Ge3Si3N8 [C2], neutral Ge vacancy (site 2 of 2), 28-atom cell, from the pure elements / GGA-PBEsol / formation energy: 8.65 eV
ordered Ge0.25Si0.75O2 [C2], neutral O interstitial, 24-atom supercell, referenced to the pure elements / GGA-PBEsol / formation energy: 1.67 eV
NbMoS2Se2 [P-6m2], neutral Mo on the Se site, 24-atom supercell, referenced to the pure elements / GGA-PBE (remark: doubtful: it includes the strain energy of another functional's geometry) / formation energy: 3.47 eV
orthorhombic osmium diboride, neutral B monovacancy, 24-site supercell, μ_B at the B-rich limit / WC (remark: doubtful: it includes the strain energy of another functional's geometry) / formation energy: 1.14 eV
TaSiC2 [P63mc], neutral Ta on the Si site, 32-atom supercell, referenced to the pure elements / GGA-PBE / formation energy: 0.15 eV
HfSn3S8 [Cm], neutral S vacancy (site 8 of 8), 24-atom cell, from the pure elements / PBE+D3(BJ) / formation energy: 1.77 eV
Hf2TiCN2 [P3m1], neutral Hf monovacancy (next to 6 N), 24-atom supercell, referenced to the pure elements / r²SCAN / formation energy: 2.98 eV
In2GaTe3 [P-3m1], neutral interstitial H, 24-atom supercell, referenced to the pure elements / GGA-PBE / formation energy: 0.71 eV
PbCdTe2 [R-3m], neutral Pb on the Te site, 28-atom supercell, referenced to the pure elements / DFT-LDA / formation energy: 1.42 eV
Mg2SnGeO6 [R3], neutral Sn on the Ge site, 40-atom supercell, referenced to the pure elements / RPBE (remark: doubtful: it includes the strain energy of another functional's geometry) / formation energy: 0.45 eV
HfWO5 [Pm], neutral O monovacancy (site 4 of 5), 28-atom supercell, referenced to the pure elements / GGA-PBE / formation energy: 4.34 eV
magnesium monoxide [P42/mnm], neutral Mg monovacancy, 32-site supercell, μ_Mg at the Mg-rich limit / DFT-LDA / formation energy: 9.55 eV